Computed values

Compound	Symmetry	Case	Theory	Remark	Result
TmAgW₂O₈	P2/c, #13	-	r2SCAN	-	bulk modulus K 110 GPa
MgNi₁₅Si₈O₃₂	C2/m, #12	(111̄) surface	r²SCAN+U	-	surface formation energy 1.86 J/m2
Sr₂AgAl₇	P4mm, #99	-	r2SCAN	-	square root of the Fermi-surface average of v_F² 7.64 10⁵ m/s; plasma frequency for light polarized along a 4.77 eV; plasma frequency ωp along b 4.77 eV; c-axis plasma frequency 1.35 eV
CaZn10Al2	Fmmm	(101) surface	r2SCAN	-	surface formation energy 0.93 J/m2
2H-BaNiO₃	-	(101̄0) surface	r²SCAN+U	-	adsorption energy of H₂O at a cation site -0.95 eV; adsorption energy of NH₃ at a cation site -0.59 eV; relative energy of adsorption ΔEad(H₂O) − ΔEad(NH₃) at a surface metal or metalloid ion -0.35 eV
TmIrO₄	P2/c, #13	-	r2SCAN	-	mean atomic volume 12.2 A^3/atom
BaCaSn₂	Amm2, #38	-	r2SCAN	-	ρ 4.84 g/cm³; energy above the convex hull of competing phases 41 meV per atom; cohesive energy 3.42 eV/atom; N(EF) 0.34 per eV per atom
ZrCoP	Pnma	-	PBEsol	-	ρ 7.41 g/cm³; energy above the convex hull of competing phases -103 meV per atom; N(EF) 0.15 per eV per atom
CuMg₂AlSe₄	I4̄2m, #121	(103) surface	r²SCAN+rVV10	-	surface formation energy 0.68 J/m2
BaAuZn₂Ge	I4mm, #107	(103) surface	r2SCAN	on the second side of (103), N next to Ba, H to Ge	DFT-r2SCAN energy of side-by-side NH₃ dissociation products 0.01 eV
hexagonal ZrO	P-62m	(10-11) surface	r2SCAN	-	workfunction 3.14 eV
BiOS	I4/mmm, #139	-	r²SCAN+rVV10	-	mean atomic volume 18.7 A^3/atom
Pt2As2O	Cm	-	r2SCAN	-	ρ 10.24 g/cm³; cohesive energy 4.55 eV/atom; N(EF) 0.343 per eV per atom
brownmillerite Sr₂In₂O₅	Ima2, #46	-	r²SCANh	-	calculated minimum direct energy gap 2.21 eV; calculated band-gap energy (incl. SOC) 2.21 eV; ρ 5.78 g/cm³; energy above the convex hull of competing phases 45 meV per atom
LaNiSn	Pnma, #62	-	r²SCAN+rVV10	-	heat of formation -0.67 eV/atom
CaZn₂As₂	P3̄m1, #164	neutral zinc vacancy (V_Zn)	r²SCAN+rVV10	-	net magnetic moment of the vacancy supercell relative to the pristine supercell 0.00 Bohr magnetons
La₂AgIn₈	P4/mmm, #123	-	revTPSS	-	heat of formation -0.39 eV/atom
ZnIn2SnP4	I-42m	Bi on Zn's site	the study of a defect in HSE06 (with r²SCAN's lattice and size correction)	-	distance of the deepest charge transition level from the closer band edge, calculated with HSE06 0.24 eV
Na₂ReO₃	P6₃/mcm, #193	-	r2SCAN	-	heat of formation -1.85 eV/atom
BaTi6O12	I4/m	(110) surface	r²SCAN+U	-	adsorption energy of H₂O at a cation site -1.00 eV; adsorption energy of NH₃ at a cation site -0.95 eV; relative energy of adsorption ΔEad(H₂O) − ΔEad(NH₃) at a surface metal or metalloid ion -0.05 eV
Cs₂Pd₃Se₄	Fmmm, #69	-	r²SCAN+rVV10	-	shear modulus of elasticity 11 GPa; modulus of elasticity in tension 29 GPa
ScWO₄	Cmmm, #65	(010) surface	r²SCAN+U	-	H adsorption energy at an anion site -0.19 eV
Pd₂₀Zn₃P₆	Fm3̄m, #225	-	r2SCAN	-	magnetization M 0.00 Bohr magnetons per atom
Nb₃N₂	R3̄c, #167	-	r²SCAN+rVV10	-	calculated band gap 0.00 eV
Nd₅Rh₈Sn₁₅	Pm, #6	(001) surface	r2SCAN	on the Sn side of (001), next to Rh	Ea(H₂(g) dissociative adsorption, r2SCAN) 0.242 eV; DFT-r2SCAN energy of side-by-side H₂ dissociation products 0.08 eV; energy of the H₂ dissociation transition state with the r2SCAN functional 0.24 eV
Zr3NiGa3	C2/m	-	r2SCAN	-	heat of formation -0.67 eV/atom
NaBa₄Al₂B₈O₁₈Br₃	P4₂nm, #102	(100) surface	r2SCAN	-	surface formation energy 0.84 J/m2
Hf₄TiC₅	I4/m, #87	neutral carbon vacancy (V_C), C-rich limit	r2SCAN	-	ΔEf 0.82 eV
Hg₄CdSe₅	I4̄m2, #119	-	r2SCAN	-	bulk modulus K 50 GPa
Ca₃Cu₁₂FeSn₁₆O₄₈	Cm, #8	-	HSE06	-	heat of formation -1.47 eV/atom
LiNb₂O₅	Cmcm, #63	-	r2SCAN	-	ρ 4.52 g/cm³; energy above the convex hull of competing phases 50 meV per atom; cohesive energy 6.33 eV/atom; N(EF) 0.14 per eV per atom
B19 WIr	-	-	r2SCAN	+3.03 eV on another face	difference in adsorption energies (C minus O) at the r²SCAN level 2.477 eV